Calculated properties

Formula	Symmetry	Theory	Result
Ru2HfGa	P4/mmm	r2SCAN meta-GGA	ruthenium 4d occupation number per atom 7.4; occupied Ru 4d band center relative to the Fermi level -2.08 eV; hafnium 5d occupation number per atom 2.8; occupied Hf 5d band center relative to the Fermi level -2.61 eV; gallium 4s occupation number per atom 1.0; occupied Ga 4s band center relative to the Fermi level -7.17 eV
Sr5Si3F	No. 140	r2SCAN meta-GGA	silicon 3p occupation number per atom 4.0; occupied Si 3p band center relative to the Fermi level -1.20 eV; fluorine 2p occupation number per atom 5.8; occupied F 2p band center relative to the Fermi level -6.97 eV
Ni5SiSb	P4/mmm	r2SCAN meta-GGA	nickel 3d occupation number per atom 8.9; occupied Ni 3d band center relative to the Fermi level -2.17 eV; silicon 3p occupation number per atom 3.2; occupied Si 3p band center relative to the Fermi level -4.50 eV; antimony 5s occupation number per atom 1.6; occupied Sb 5s band center relative to the Fermi level -11.16 eV
Fr2NaAl3F12	No. 166	r2SCAN meta-GGA	aluminum 3p occupation number per atom 0.5; VBM-referenced center of mass of the occupied Al 3p partial DOS -3.49 eV; fluorine 2p occupation number per atom 5.7; VBM-referenced center of mass of the occupied F 2p partial DOS -1.71 eV
La2Mn2Ge2N	No. 12	r2SCAN meta-GGA	germanium 4s occupation number per atom 1.4; occupied Ge 4s band center relative to the Fermi level -8.66 eV; germanium 4p occupation number per atom 3.1; occupied Ge 4p band center relative to the Fermi level -2.43 eV; nitrogen 2p occupation number per atom 4.1; occupied N 2p band center relative to the Fermi level -3.96 eV
ZrAuSn2	No. 123	r2SCAN meta-GGA	tin 5p occupation number per atom 2.7; occupied Sn 5p band center relative to the Fermi level -3.81 eV
Ni5(SeO3)4Cl2	No. 2	r²SCAN+U	oxygen 2p occupation number per atom 5.0; VBM-referenced center of mass of the occupied O 2p partial DOS -3.38 eV
CeAgF5	C2/c	r2SCAN meta-GGA	fluorine 2p occupation number per atom 5.5; VBM-referenced center of mass of the occupied F 2p partial DOS -3.88 eV